First-principles data

formula, symmetry, case, method, lowest optical phonon frequency at Γ (imaginary shown as negative) [cm^-1]
PbZrO3, Amm2, under uniaxial strain of +0.75% in the [010] direction, DFT-PBEsol, -70.14
Mg2AsI, R3m, under uniaxial strain of -3% in the [11-20] direction, DFT-PBEsol, 34.96